Task: estimate the rigid-ion Morse (force field) result for ordered Mg₀.₃₇₅Zn₀.₆₂₅O (Imm2) ((010)-plane biaxial strain: -0.75%).
Answer: E_strain 0.906 meV per atom and mean biaxial stress (tension positive) -1.583 GPa

Q: What does DFT (PBE) give for HfTaN₂ (P6̄m2) (+1.5% [0001] uniaxial strain)?
A: The V/N is 11.1 Å³ per atom.

Task: estimate the DFT-LDA result for ordered In₀.₂₅Ga₀.₂₅Al₀.₅N (I4̄) (-1.2% [100] uniaxial strain).
Answer: E_strain 0.788 meV per atom and axial stress under uniaxial loading (tensile positive) -1.792 GPa

Task: estimate the DFT (PBE) result for Nb3V3SnGe (Pmm2) (-0.8% uniaxial strain along [010]).
Answer: longest Sn bond length in the first coordination shell 2.897 Å and mean transverse normal strain 0.234 %